Calculated properties

At the r²SCAN level, neutral interstitial aluminum (Al$_\text{i}$) in Ga$_3$Al$_4$P$_7$ (space group R3) (supercell of 28 atoms) shows a largest host-atom relaxation distance of 0.225 Å.
At the r²SCAN level, a neutral nitrogen interstitial (N$_\text{i}$) in YNb$_3$Fe$_8$ (space group P3m1) (supercell of 36 atoms) shows a largest host-atom relaxation distance of 0.382 Å.
According to r²SCAN, neutral interstitial yttrium (Y$_\text{i}$) in YPd$_2$Si (space group P6$_3$/mmc) (supercell of 32 atoms) has a largest host-atom relaxation distance of 0.777 Å.
At the r²SCAN level, a neutral hydrogen interstitial (H$_\text{i}$) in RbMnVBr$_6$ (space group P312) (supercell of 27 atoms) shows a largest host-atom relaxation distance of 0.891 Å.
At the GGA-PBEsol level, a neutral carbon interstitial (C$_\text{i}$) in Co$_5$Ag$_3$ (space group P2/m) (supercell of 32 atoms) shows a largest host-atom relaxation distance of 0.198 Å.
According to r²SCAN, a neutral N interstitial in HfRh2Ga (space group P4/mmm) (32-atom cell) has a largest host-atom relaxation distance of 0.364 Å.
At the r²SCAN level, a neutral H interstitial in Na3Ca3AlSb4 (space group P63mc) (44-atom cell) shows a largest host-atom relaxation distance of 0.584 Å.
According to r²SCAN, a neutral Ca interstitial in Ca9In4N (space group P-1) (28-atom cell) has a largest host-atom relaxation distance of 0.893 Å.
According to r²SCAN, a neutral copper vacancy (VCu) (site 1 of 2) in SrCu (space group Pnma) (supercell of 32 atoms) has a largest host-atom relaxation distance of 0.244 Å.
At the r²SCAN level, a neutral I interstitial in CsLiI2 (space group P4/nmm) (64-atom cell) shows a largest host-atom relaxation distance of 0.516 Å.
According to r²SCAN, neutral interstitial strontium (Sr$_\text{i}$) in Ba$_4$Sr$_5$Ir (space group I4/mmm) (supercell of 30 atoms) has a largest host-atom relaxation distance of 1.502 Å.
At the r²SCAN level, a neutral B vacancy (next to 2 N) in B3NPAs (space group Cm) (24-atom cell) shows a largest host-atom relaxation distance of 0.270 Å.
At the r²SCAN level, a neutral hydrogen interstitial (H$_\text{i}$) in Zr$_4$GeP$_2$ (space group P2$_1$/m) (supercell of 28 atoms) shows a largest host-atom relaxation distance of 0.286 Å.
At the r²SCAN level, a neutral B vacancy (site 2 of 5) in InB5N4As2 (space group Cm) (36-atom cell) shows a largest host-atom relaxation distance of 0.705 Å.
According to r²SCAN, a neutral oxygen vacancy (VO) in Ra$_2$YMoO$_6$ (space group Fm$\bar{3}$m) (supercell of 30 atoms) has a largest host-atom relaxation distance of 0.084 Å.
According to r²SCAN, a neutral N vacancy (next to 1 Al) in InAlNSb (space group P3m1) (32-atom cell) has a largest host-atom relaxation distance of 0.552 Å.
According to r²SCAN, a neutral Ar interstitial in Zr2Ti2GeSi (space group P4mm) (24-atom cell) has a largest host-atom relaxation distance of 0.252 Å.
According to r²SCAN, neutral interstitial barium (Ba$_\text{i}$) in BaMg$_4$Ge$_3$ (space group P4/mmm) (supercell of 32 atoms) has a largest host-atom relaxation distance of 0.241 Å.
At the r²SCAN level, a neutral nitrogen interstitial (N$_\text{i}$) in fcc Al (supercell of 27 atoms) shows a largest host-atom relaxation distance of 0.119 Å.
At the HSE level, neutral interstitial lead (Pb$_\text{i}$) in MgPb$_3$SnS$_5$ (space group Cm) (supercell of 30 atoms) shows a largest host-atom relaxation distance of 2.956 Å.
According to r²SCAN+rVV10, neutral interstitial chlorine (Cl$_\text{i}$) in MnCl$_4$ (space group C2/c) (supercell of 30 atoms) has a largest host-atom relaxation distance of 1.497 Å.
At the r²SCAN level, neutral interstitial cesium (Cs$_\text{i}$) in Cs$_2$SeS$_2$ (space group Cmc2$_1$) (supercell of 40 atoms) shows a largest host-atom relaxation distance of 1.722 Å.
At the r²SCAN level, a neutral Ta vacancy in Ta2Mo3 (space group R-3m) (35-atom cell) shows a largest host-atom relaxation distance of 0.094 Å.
At the GGA-PBEsol level, a neutral Ge interstitial in Sn4GeS4Se (space group Cm) (30-atom cell) (remark: doubtful: the result may have an error that comes from the set-up or the analysis) shows a largest host-atom relaxation distance of 2.157 Å.